[r²SCAN] sigma-9 (221)[11̄0] symmetric tilt grain boundary in bcc Mo containing Au, on the most open Mo site of the GB, 1 solute/0.89 nm² (remark: this method missed its lab check): impurity segregation energy with respect to the substitutional position in bulk Mo (negative = attractive) = -1.11 eV
[HSE] monoclinic hafnium dioxide, Al_Hf-Al_Hf pair, μ_tot(q = +2) = 2 μB, μ_tot(q = +1) = 1 μB (remark: the same atoms are lower as another defect; the host itself traps this carrier about as well): (+2/+1) defect level above the top of the valence band = 0.37 eV, (+2/+1) defect level below the bottom of the conduction band = 5.35 eV